First-principles data

We ran DD-RSH-CAM on AgInS2 in P3m1 and found that its calculated direct gap E_g,dir is 2.026 eV. Experimentally, AgInS2 (tetragonal chalcopyrite, I-42d) has a band gap of 1.87 eV.

When Ag3NbS2TeSe in Cm is calculated with HSE06, the calculated direct gap E_g,dir is 2.531 eV.

When stannite Cu2CdSiTe4 is calculated with LDA, the calculated direct gap E_g,dir is 0.278 eV.

When tetragonal MgCd2Be2Te5 in I-4m2 is calculated with PBEsol, the calculated direct gap E_g,dir is 1.548 eV.